DFT results

Crystal	System	Method	Remark	Result
pair of neutral Rb and Cd atoms in vacuum	lowest state found, impact parameter b = 0, vs. E_cm	scalar-relativistic ωB97M-V	not checked against measurements	r_min(E = 1 eV) 2.708 Å; r_min(E = 3 eV) 2.292 Å; r_min(E = 10 eV) 1.844 Å; r_min(E = 30 eV) 1.503 Å; r_min(E = 100 eV) 1.177 Å; r_min(E = 300 eV) 0.923 Å
pair of neutral Br and Xe atoms in vacuum	lowest state found, impact parameter b = 0, vs. E_cm	scalar-relativistic LDA	not checked against measurements	r_min(E = 1000 eV) 0.687 Å; r_min(E = 3000 eV) 0.4819 Å
pair of neutral Sc and Ga atoms in vacuum	lowest state found, impact parameter b = 0, vs. E_cm	scalar-relativistic PBE0	not checked against measurements	r_min(E = 1 eV) 1.991 Å; r_min(E = 3 eV) 1.827 Å; r_min(E = 10 eV) 1.549 Å; r_min(E = 30 eV) 1.277 Å; r_min(E = 100 eV) 0.992 Å; r_min(E = 300 eV) 0.739 Å
pair of neutral Ne and Ru atoms in vacuum	lowest state found, impact parameter b = 0, vs. E_cm	scalar-relativistic r2SCAN	not checked against measurements	r_min(E = 1000 eV) 0.4789 Å; r_min(E = 3000 eV) 0.3133 Å
pair of neutral Sr and Ta atoms in vacuum	lowest state found, impact parameter b = 0, vs. E_cm	scalar-relativistic CCSD(T)	not checked against measurements	r_min(E = 300 eV) 0.938 Å; r_min(E = 1000 eV) 0.692 Å
an isolated pair of neutral Al and Se atoms	lowest electronic state found, head-on collision, by centre-of-mass energy	scalar-relativistic CCSD(T)	not checked against measurements	r_min(E = 1 eV) 1.664 Å; r_min(E = 3 eV) 1.598 Å; r_min(E = 10 eV) 1.447 Å; r_min(E = 30 eV) 1.226 Å; r_min(E = 100 eV) 0.931 Å; r_min(E = 300 eV) 0.700 Å
an isolated pair of neutral Na and Sn atoms	lowest electronic state found, head-on collision, by centre-of-mass energy	scalar-relativistic LDA	not checked against measurements	r_min(E = 1 eV) 2.006 Å; r_min(E = 3 eV) 1.831 Å; r_min(E = 10 eV) 1.542 Å; r_min(E = 30 eV) 1.262 Å; r_min(E = 100 eV) 0.989 Å; r_min(E = 300 eV) 0.745 Å
single gas-phase pair of neutral S atoms	lowest state found, impact parameter b = 0, vs. E_cm	scalar-relativistic ωB97M-V	not checked against measurements	r_min(E = 1 eV) 1.480 Å; r_min(E = 3 eV) 1.435 Å; r_min(E = 10 eV) 1.326 Å; r_min(E = 30 eV) 1.164 Å; r_min(E = 100 eV) 0.919 Å; r_min(E = 300 eV) 0.651 Å
pair of neutral F and Tl atoms in vacuum	lowest state found, impact parameter b = 0, vs. E_cm	scalar-relativistic LDA	not checked against measurements	r_min(E = 300 eV) 0.736 Å; r_min(E = 1000 eV) 0.519 Å; r_min(E = 3000 eV) 0.3524 Å
pair of neutral Cr and Pb atoms in vacuum	lowest state found, impact parameter b = 0, vs. E_cm	scalar-relativistic ωB97M-V	not checked against measurements	r_min(E = 300 eV) 0.895 Å; r_min(E = 1000 eV) 0.657 Å; r_min(E = 3000 eV) 0.473 Å
an isolated pair of neutral S and Ta atoms	lowest electronic state found, head-on collision, by centre-of-mass energy	scalar-relativistic CCSD(T)	not checked against measurements	r_min(E = 1000 eV) 0.577 Å
pair of neutral B and Pt atoms in vacuum	lowest state found, impact parameter b = 0, vs. E_cm	scalar-relativistic ωB97M-V	not checked against measurements	r_min(E = 300 eV) 0.626 Å; r_min(E = 1000 eV) 0.4235 Å; r_min(E = 3000 eV) 0.2774 Å
pair of neutral N and Cs atoms in vacuum	lowest state found, impact parameter b = 0, vs. E_cm	scalar-relativistic PBE0	not checked against measurements	r_min(E = 1 eV) 1.745 Å; r_min(E = 3 eV) 1.571 Å; r_min(E = 10 eV) 1.368 Å; r_min(E = 30 eV) 1.164 Å; r_min(E = 100 eV) 0.922 Å; r_min(E = 300 eV) 0.682 Å
pair of neutral Ni and Lu atoms in vacuum	lowest state found, impact parameter b = 0, vs. E_cm	scalar-relativistic LDA	not checked against measurements	r_min(E = 1 eV) 1.583 Å; r_min(E = 3 eV) 1.532 Å; r_min(E = 10 eV) 1.417 Å; r_min(E = 30 eV) 1.256 Å; r_min(E = 100 eV) 1.041 Å; r_min(E = 300 eV) 0.839 Å
pair of neutral Cl and Ba atoms in vacuum	lowest state found, impact parameter b = 0, vs. E_cm	scalar-relativistic LDA	not checked against measurements	r_min(E = 1000 eV) 0.590 Å; r_min(E = 3000 eV) 0.4007 Å
pair of neutral Y and I atoms in vacuum	lowest state found, impact parameter b = 0, vs. E_cm	scalar-relativistic MP2	not checked against measurements	r_min(E = 1 eV) 2.075 Å; r_min(E = 3 eV) 2.000 Å; r_min(E = 10 eV) 1.830 Å; r_min(E = 30 eV) 1.591 Å; r_min(E = 300 eV) 0.966 Å; r_min(E = 1000 eV) 0.705 Å
pair of neutral Sn and Hg atoms in vacuum	lowest state found, impact parameter b = 0, vs. E_cm	scalar-relativistic r2SCAN	not checked against measurements	r_min(E = 1000 eV) 0.768 Å; r_min(E = 3000 eV) 0.565 Å
pair of neutral Li and Cu atoms in vacuum	lowest state found, impact parameter b = 0, vs. E_cm	scalar-relativistic ωB97M-V	not checked against measurements	r_min(E = 1 eV) 1.447 Å; r_min(E = 3 eV) 1.304 Å; r_min(E = 10 eV) 1.067 Å; r_min(E = 30 eV) 0.844 Å; r_min(E = 100 eV) 0.618 Å; r_min(E = 300 eV) 0.4234 Å
pair of neutral Sr and Au atoms in vacuum	lowest state found, impact parameter b = 0, vs. E_cm	scalar-relativistic LDA	not checked against measurements	r_min(E = 1000 eV) 0.717 Å; r_min(E = 3000 eV) 0.523 Å
pair of neutral Si and Kr atoms in vacuum	lowest state found, impact parameter b = 0, vs. E_cm	scalar-relativistic ωB97M-V	not checked against measurements	r_min(E = 1 eV) 2.206 Å; r_min(E = 3 eV) 1.930 Å; r_min(E = 10 eV) 1.617 Å; r_min(E = 30 eV) 1.335 Å; r_min(E = 100 eV) 1.017 Å; r_min(E = 300 eV) 0.736 Å
pair of neutral Nb and Sb atoms in vacuum	lowest state found, impact parameter b = 0, vs. E_cm	scalar-relativistic LDA	not checked against measurements	r_min(E = 1000 eV) 0.701 Å; r_min(E = 3000 eV) 0.4997 Å
pair of neutral H and Nb atoms in vacuum	lowest state found, impact parameter b = 0, vs. E_cm	scalar-relativistic PBE0	not checked against measurements	r_min(E = 1000 eV) 0.1829 Å; r_min(E = 3000 eV) 0.0973 Å
pair of neutral Ge and In atoms in vacuum	lowest state found, impact parameter b = 0, vs. E_cm	scalar-relativistic Hartree-Fock	not checked against measurements	r_min(E = 1000 eV) 0.642 Å
an isolated pair of neutral Ne and Ge atoms	lowest electronic state found, head-on collision, by centre-of-mass energy	scalar-relativistic Hartree-Fock	not checked against measurements	r_min(E = 1 eV) 1.991 Å; r_min(E = 3 eV) 1.658 Å; r_min(E = 10 eV) 1.344 Å; r_min(E = 30 eV) 1.102 Å; r_min(E = 100 eV) 0.865 Å; r_min(E = 300 eV) 0.646 Å
pair of neutral Ca and Zr atoms in vacuum	lowest state found, impact parameter b = 0, vs. E_cm	scalar-relativistic CCSD(T)	not checked against measurements	r_min(E = 3 eV) 1.979 Å; r_min(E = 10 eV) 1.664 Å; r_min(E = 30 eV) 1.377 Å; r_min(E = 100 eV) 1.070 Å; r_min(E = 300 eV) 0.816 Å; r_min(E = 1000 eV) 0.564 Å
an isolated pair of neutral O and Ti atoms	lowest electronic state found, head-on collision, by centre-of-mass energy	scalar-relativistic CCSD(T)	not checked against measurements	r_min(E = 1000 eV) 0.3622 Å; r_min(E = 3000 eV) 0.2232 Å
pair of neutral N and Y atoms in vacuum	lowest state found, impact parameter b = 0, vs. E_cm	scalar-relativistic PBE0	not checked against measurements	r_min(E = 1 eV) 1.358 Å; r_min(E = 3 eV) 1.308 Å; r_min(E = 10 eV) 1.194 Å; r_min(E = 30 eV) 1.036 Å; r_min(E = 100 eV) 0.830 Å; r_min(E = 300 eV) 0.625 Å
pair of neutral Zr and Sb atoms in vacuum	lowest state found, impact parameter b = 0, vs. E_cm	scalar-relativistic ωB97M-V	not checked against measurements	r_min(E = 1 eV) 2.058 Å; r_min(E = 3 eV) 1.969 Å; r_min(E = 10 eV) 1.786 Å; r_min(E = 30 eV) 1.535 Å; r_min(E = 100 eV) 1.227 Å; r_min(E = 300 eV) 0.951 Å
pair of neutral Ar and Cd atoms in vacuum	lowest state found, impact parameter b = 0, vs. E_cm	scalar-relativistic PBE0	not checked against measurements	r_min(E = 1000 eV) 0.583 Å; r_min(E = 3000 eV) 0.3948 Å
pair of neutral I and Bi atoms in vacuum	lowest state found, impact parameter b = 0, vs. E_cm	scalar-relativistic MP2	not checked against measurements; lacks spin-orbit coupling, which matters here	r_min(E = 1 eV) 2.197 Å; r_min(E = 3 eV) 2.096 Å; r_min(E = 10 eV) 1.897 Å; r_min(E = 30 eV) 1.644 Å; r_min(E = 100 eV) 1.331 Å
pair of neutral Na and Mn atoms in vacuum	lowest state found, impact parameter b = 0, vs. E_cm	scalar-relativistic Hartree-Fock	not checked against measurements	r_min(E = 1000 eV) 0.4141 Å; r_min(E = 3000 eV) 0.2657 Å
an isolated pair of neutral Cl and Ti atoms	lowest electronic state found, head-on collision, by centre-of-mass energy	scalar-relativistic LDA	not checked against measurements	r_min(E = 1 eV) 1.571 Å; r_min(E = 3 eV) 1.518 Å; r_min(E = 10 eV) 1.388 Å; r_min(E = 30 eV) 1.192 Å; r_min(E = 100 eV) 0.924 Å; r_min(E = 300 eV) 0.704 Å